First-principles data

1. Ba3SrNi4O8 [Imm2], -0.5% strain applied along the [001] axis: r²SCAN longest distance from O to its first shell of neighbours 1.888 Å, mean transverse strain 0.163 %
2. LiCrO2 [C2/m], (001) biaxial strain, ε = +1.5%: GGA-PBEsol longest distance from O to its first shell of neighbours 2.141 Å, strain normal to the (001) plane -0.847 %
3. La4IrO7 [C2/m], under 2 GPa: r²SCAN longest distance from O to its first shell of neighbours 2.520 Å, change in volume -1.597 %
4. Pb2Ti4O9F2 [C2/m], (010) biaxial strain, ε = +1%: r²SCAN longest distance from O to its first shell of neighbours 2.094 Å, strain normal to the (010) plane -0.708 %
5. C6H7N3OS [P21/c], under 1 GPa: HSE06+D3 longest distance from O to its first shell of neighbours 1.251 Å, change in volume -7.283 %
6. TiSi3O8 [P2/m], (001) biaxial strain, ε = +0.5%: r²SCAN longest distance from O to its first shell of neighbours 1.992 Å, strain normal to the (001) plane -0.474 %
7. CdSiO3 [P21/c], -1% uniaxial strain along [010]: GGA-PBEsol longest distance from O to its first shell of neighbours 1.667 Å, mean transverse strain 0.361 %
8. BaVAs2O8 [C2/m], at 15 GPa: r²SCAN longest distance from O to its first shell of neighbours 1.910 Å, change in volume -17.48 %
9. Ba2MnP2O8 [C2/m], (001) biaxial strain, ε = +0.8%: HSE longest distance from O to its first shell of neighbours 1.555 Å, strain normal to the (001) plane -0.579 %
10. PdO2F [C2221], (010) biaxial strain, ε = +3%: r²SCAN longest distance from O to its first shell of neighbours 1.310 Å, strain normal to the (010) plane -1.082 %
11. GdY3Cu2O8 [Amm2]: GGA-PBEsol longest distance from O to its first shell of neighbours 2.251 Å
12. C4H5N3O5 [P-1], (001) biaxial strain, ε = -1.5%: HSE06+D3 longest distance from O to its first shell of neighbours 1.228 Å